The (101) face of φ-AgIn₂ (slab thickness = 6.7 Å) was studied in PW91, where its vacuum work function equals 4.03 eV.